First-principles data

Formula & System & Theory & Sc 3d share of the extra electron's orbital in the relaxed anion [%] & C 2p share of the extra electron's orbital in the relaxed anion [%] & Sc 4s share of the extra electron's orbital in the relaxed anion [%] & Share of the extra electron's orbital in the relaxed anion that lies outside the free atoms' occupied shells [%] & Root-mean-square radius of the extra electron's orbital in the relaxed anion [Å] \\
\hline
gaseous ScCp2Br & name: bromobis(cyclopentadienyl)scandium & ωB97M-V//ωB97X-D3(BJ) & 64 & 11 & 11 & 14 & 1.7 \\